Crystal & Space group & System & Method & Remark & Result \\
\hline
β-Si$_{3}$N$_{4}$(0001) with 6.0 OH/nm² and 6.0 NH/nm² & - & reaction O-H* + Hf(NEtMe)4 → O-Hf(NEtMe)3* + HNEtMe (Hf(NEtMe)4 = tetrakis(ethylmethylamido)hafnium), 1.50 nm² slab cell, gas phase at 10 Pa & transition-state theory on HSE06-D3(BJ)//r²SCAN+rVV10 & r2SCAN+rVV10 missed its lab check on sticking probabilities; an upper limit; no saddle was found; the slab has a lower form & log₁₀ of the net reaction rate per surface site (s⁻¹) at 150 °C, side reactions ignored 4.1; log₁₀ of the net reaction rate per surface site (s⁻¹) at 250 °C, side reactions ignored 4.1; log₁₀ of the net reaction rate per surface site (s⁻¹) at 350 °C, side reactions ignored 4.0; log₁₀ of the net reaction rate per surface site (s⁻¹) at 450 °C, side reactions ignored 4.0 \\
oxygen vacancy near the a-Al$_{2}$O$_{3}$/β-Ga$_{2}$O$_{3}$($\bar{2}$01) interface & - & z = 2.6 Å into a-Al$_{2}$O$_{3}$ (z = 0 at interface 2), bonding neighbors: 3 Al & TASK & one site in one model; shallow levels aren't counted; includes a wider rearrangement of the stack; a lower structure may be missing & stable charge with the Fermi level at the VBM of β-Ga2O3 2 e; stable charge with the Fermi level at the CBM of β-Ga2O3 0.00 e \\
Ca$_{3}$Pd$_{2}$ & R$\bar{3}$ & after r2SCAN structural relaxation & PBEsol & - & mean Fermi velocity v$_{F}$ 4.39 ×10⁵ m/s \\
antipolar orthorhombic (Pbca) ZrO2 with Mg on 3.12% of the cation sites and compensating vacancies on 1.56% of the O sites & - & clamped to the polar phase's (001) plane at -2% biaxial strain, in its own lowest orientation, one quasi-random Zr31MgO63 cell & PBEsol & not checked against measurements & film energy relative to the polar orthorhombic phase (Pca2_1) film -37.6 meV per formula unit \\
pristine rhodium (111) substrate & - & surface Rh atom (bonded to 9 Rh, and to Co of the adsorbate; level with the adsorbate-free surface's top heavy atom) beside intact adsorbed CoCp(CO)2, surface concentration Γ = 1.01 nm⁻² & PBEsol ΔSCF on r²SCAN+rVV10 geometries & its lab check passed, but had no case like this; at best metastable, as a reacted form is lower & Fermi-referenced Rh 3d5/2 XPS binding energy calibrated to a single measured peak 306.91 eV; Rh 3d5/2 BE shift from the substrate signal -0.31 eV \\
isolated neutral Se–I atom pair & - & energies in the center-of-mass system, collision at zero impact parameter, lowest state found & scalar-relativistic Hartree-Fock & not checked against measurements & closest-approach distance at 1 eV 2.089 Å; closest-approach distance at 3 eV 1.964 Å; closest-approach distance at 10 eV 1.753 Å; closest-approach distance at 30 eV 1.507 Å; closest-approach distance at 100 eV 1.199 Å; closest-approach distance at 300 eV 0.928 Å \\
TiN(111), with a full layer of O in the places of the next N, and H on one O in three & - & inhibitor layer of butylphosphonic acid (bound by BuPO3H2 → BuPO3H2*), 1.62 nm² cell & RPBE//r²SCAN+rVV10 & r2SCAN+rVV10 missed its lab check on layers' densities and losses & number of molecules per unit area at saturation (until sites run out or further molecules gain over 0.5 eV less than the first) 3.7 molecules per nm² \\
non-crystalline InGaZnO$_{4}$ formed by cooling at 270 kelvin per picosecond & - & O atom (bonded to 1 In, 2 Ga and 1 Zn; to 1 In, 1 Ga and 1 Zn without the defect; 3.25 Å from the defect) at interstitial H (charge -1; as a hydroxyl; nearest metals Ga at 2.5 Å, In at 2.7 Å, Zn at 3.0 Å, In at 3.4 Å and In at 3.5 Å) & HSE06 on r²SCAN geometries & such values missed their lab check; a learned potential made the glass; it may ionize in a larger cell; metals trap two of the electrons, and in HSE06 such forms are almost never as stable as charge +1 & ¹⁷O quadrupole coupling C_Q (eQV_zz/h) 4.65 MHz \\
isolated neutral Rh–Bi atom pair & - & lowest-energy state found, with respect to the isolated atoms & scalar-relativistic PBE0 & not checked against measurements; lacks spin-orbit coupling, which matters here & E$_{int}$ at R = 2 Å 1.016 eV; E$_{int}$ at R = 2.2 Å -1.002 eV; E$_{int}$ at R = 2.4 Å -1.745 eV \\
clean (111) surface of copper & - & reaction Hf(NMe2)4 → C8H23HfN4* + H* (by C-H scission; Hf(NMe2)4 = tetrakis(dimethylamido)hafnium) at a full inhibitor layer of 1-hexyne (bound by BuCCH → C6H9* + ½ H2; 6.1 per nm²), 1.48 nm² slab cell, gas phase at 10 Pa & transition-state theory on optB88-vdW//r²SCAN+rVV10 & not checked against measurements; a surface atom is drawn up, over an unknown barrier; from a constrained structure, not a true saddle; the final products' energy is unknown; with estimated vibrations & log₁₀ of the net reaction rate per surface site (s⁻¹) at 150 °C, side reactions ignored -54.1; log₁₀ of the net reaction rate per surface site (s⁻¹) at 250 °C, side reactions ignored -44.8; log₁₀ of the net reaction rate per surface site (s⁻¹) at 350 °C, side reactions ignored -38.5 \\
gaseous SnMeI2⁺ & - & cation of: diiodo(methyl)tin & ωB97M-V//ωB97X-D3(BJ) & - & ground state multiplicity M 1 \\
vacancy-compensated Gd-doped ZrO$_{2}$ in the antipolar Pbca structure, 6.25% Gd on cation sites, 1.56% V_O on O sites & - & in-plane cell vectors of the polar phase's (111) plane scaled by 0% biaxial strain, own orientation of lowest energy, one special quasi-random Zr$_{30}$Gd$_{2}$O$_{63}$ cell & PBEsol & not checked against measurements & shortest pseudocubic lattice parameter 5.050 Å; intermediate pseudo-cubic cell parameter 5.107 Å; longest pseudocubic lattice parameter 5.260 Å \\
carbon & Fd$\bar{3}$m & F$_{\mathrm{C}}$ defect, charge -2, spin 1/2, about Cs symmetry, nucleus: C with 4 C at 1.53 to 1.55 Å, 3.7 Å from the atom with the most spin & HSE06 & - & A$_{iso}$(¹³C) 11.9 MHz; b(¹³C) (where A∥ = a + 2b) 0.79 MHz; Voronoi spin population of the atom 0.005 electrons; N$_{s}$↑ − N$_{s}$↓ in the atom's PAW sphere 0.002 electrons; l = 1 component of the spin population in the atom's PAW sphere 0.003 electrons \\
thermal-mode ALD Mo on Mo(110) (precursor: MoCl$_{4}$, co-reactant: Zn(C$_{2}$H$_{5}$)$_{2}$) & - & doses: 10 Pa for 2 s then 100 Pa for 10 s, with 5 s purges & a mean-field microkinetic model on RPBE//rev-vdW-DF2 (worse than guessing on published processes) & this model missed its lab check; no growth of Mo, with solid C favoured; that may be false, as this functional puts deposition too far uphill; not yet steady & net Mo atom uptake per ALD cycle at 300 °C 0.0072 atoms/nm² \\
a parallel bilayer of SnSe2 on ZrSe2 sliding from AbC AbC to AbC BcA stacking & - & sites lettered from the bottom, anions in capitals, strained to a common lattice & rev-vdW-DF2 & not checked against measurements & in-plane lattice parameter a 3.803 Å; shift in the vacuum electrostatic potential step, Δ(V$_{above}$ − V$_{below}$) -54.6 mV; switchable 2D polarization (half the absolute change in out-of-plane dipole moment per unit area) 0.242 pC/m \\
elementary step N$_{2}$H$_{4}$* + O* → NH$_{2}$NH* + OH* on β-Mo$_{2}$N(001) with mixed Mo/N termination & - & - & rev-vdW-DF2 & this method missed its lab check; a lower minimum lies just before the saddle; the top lies below the separated reactants or products & energy barrier measured from the isolated adsorbed reactants -0.14 eV \\
dissociative electron ionisation of an isolated SiClBr molecule into SiBr⁺, atomic chlorine and 2 outgoing electrons & - & - & r²SCAN-D4//ωB97X-D3(BJ) & not checked against measurements & 0 K thermochemical threshold energy 11.80 eV \\
gas-phase dissociation TiCl2(NMe2) → TiCl2 + NMe2 & - & - & PBE0-D3(BJ)//ωB97X-D3(BJ) & not checked against measurements & bond dissociation energy D_0 3.39 eV \\
[In(CH$_{5}$N)(H$_{2}$O)$_{5}$]³⁺ complex in water & - & octahedral, singlet, ligand bound by 1 amine N; ligand, in any protonation state: methylamine & ωB97M-V/SMD//B3LYP-D4 with no outer waters & - & IAO-derived charge on the indium atom 1.72 e; intrinsic atomic orbital charge on the methylamine ligand 0.31 e; IAO group charge averaged over the water ligands 0.19 e; maximum hydrogen IAO charge 0.447 e \\
interstitial H in amorphous Ga-Zn oxide (Ga:Zn = 5:1) & - & mean over sites & DD-PBE0 & a learned potential made the glass; not checked against measurements; some of its traps are shallow in r2SCAN, and may ionise in a larger cell & energy of a hydroxyl group with two neighbouring trapped electrons, referenced to the hydride (net charge -1) -0.06 eV \\
amorphous In-Ga-Zn oxide (In:Ga:Zn = 2:1:2) & - & O atom (bonded to 1 In and 3 Zn; 2.74 Å from the defect) at an O vacancy (charge 0; the missing O was bonded to 1 In, 1 Ga and 2 Zn; nearest metals Zn at 1.5 Å, Ga at 1.7 Å, In at 1.9 Å, Zn at 2.6 Å and Zn at 3.6 Å) & LAK on r²SCAN geometries & such values missed their lab check; a learned potential made the glass & ¹⁷O quadrupole coupling C_Q (eQV_zz/h) 2.07 MHz \\
gas-phase reaction HfI4 + SiH3OH → Hf(OSiH3)I3 + HI & - & second reactant: a molecular model of a lone silanol, in its smallest model; surface modeled: silica & ωB97M-V//ωB97X-D3(BJ) & not checked against measurements & ΔH‡(298 K) relative to separated reactants on the singlet surface -3.3 kJ/mol \\
interstitial O in amorphous In-Zn oxide (In:Zn = 2:1) & - & at a site where it rests at charge 0 as a peroxide ion, with O bonded to In at 2.18 Å, In at 2.28 Å, In at 2.38 Å, In at 2.59 Å, and O bonded to In at 2.23 Å, In at 2.33 Å, In at 2.49 Å & HSE06 & a learned potential made the glass; not checked against measurements, and a related check on crystals missed; a single hole may be bound too weakly; one site in one model; a lower form of another sort isn't counted & trap depth E$_{c}$ − E$_{t}$ (0/-) 0.26 eV; trap depth E$_{c}$ − E$_{t}$ (-/2-) 1.06 eV; trap level E$_{t}$ − E$_{v}$ (0/-) 1.62 eV; trap level E$_{t}$ − E$_{v}$ (-/2-) 0.83 eV \\
N dangling bond bonded to three Ga in the Al2SiO5/GaN(0001) interfacial region & - & at a depth of 1.2 Å in GaN, measured from interface 2 between its N face (000-1) and Al2SiO5 & HSE06 & one site in one model; this method failed its lab check on Si and SiC & Fermi level position above the GaN VBM where the stable charge state changes between +1 and 0 0.81 eV; Fermi level position above the GaN VBM where the stable charge state changes between 0 and -1 1.65 eV \\